Computed values

Q: What does DFT (r2SCAN) give for Cs3Nb2O8Sc (space group P-3m1)?
A: The shear modulus is 23 GPa and the Young's modulus is 59 GPa.

Q: What does r2SCAN+rVV10 with HSE06 band edges give for Ti5Si3(10-10) (P6_3/mcm)/ZrO2(110) (Pca2_1) (remark: this method failed a lab check: a barrier's change between two metals on one substrate)?
A: The electron barrier is 0.875 eV and the hole barrier is 4.63 eV.

Task: estimate the DFT (r2SCAN) result for amorphous SiO2/HfO2 with a mixed-oxide dipole layer (75% Al, 25% Te) (remark: a learned potential made the glass).
Answer: threshold shift -0.056 V, added thickness 2.39 Å and energy per cation from its crystalline oxide 0.230 eV

Task: estimate the DFT (r2SCAN) result for τ-B6Co23.
Answer: density 8.45 g/cm³, energy above competing phases 34 meV/atom, cohesive energy 5.11 eV/atom and states at Fermi level 0.78 per eV per atom

Task: estimate the DFT (r2SCAN) result for Pa2Si (space group P6_222).
Answer: shear modulus 47 GPa and Young's modulus 124 GPa

Task: estimate the r2SCAN+rVV10 result for Im-3m Nb(110) on F-43m ZnS(110).
Answer: shortest distance across 2.48 Å and interface dipole 0.502 eV

Task: estimate the r2SCAN+rVV10 result for CaWO4(001) (I4_1/a) on AlGaN2(100) (Pmc2_1) [wurtzite (11-20)].
Answer: work of separation 2.29 J/m², shortest distance across 1.79 Å and interface dipole 0.389 eV

Task: estimate the r2SCAN+rVV10 result for SrF2(110) (Fm-3m) on ZrMo2O8(001) (C2/c).
Answer: work of separation 0.726 J/m², shortest distance across 2.08 Å and interface dipole -1.56 eV

Task: estimate the r2SCAN+rVV10 result for LaRu2(100) (Fd-3m) on ZnS(100) (F-43m), lattice match 2 (remark: this method failed a lab check: work of separation).
Answer: work of separation 2.57 J/m²

Q: What does r2SCAN+rVV10 give for Sr2Nb5O9(001) (P4/mmm) on NaBr(100) (Fm-3m), lattice match 2?
A: The shortest distance across is 2.67 Å and the interface dipole is -0.254 eV.

Q: What does r2SCAN+rVV10 give for a Fe(110) coating on wurtzite-type ZnO(10−10)?
A: The spacing is 1.72 Å.

Q: What does r2SCAN+rVV10 give for HfGeO4(001) (I4_1/a) on CaO(100) (Fm-3m)?
A: The work of separation is 0.972 J/m², the shortest distance across is 2.38 Å and the interface dipole is 0.703 eV.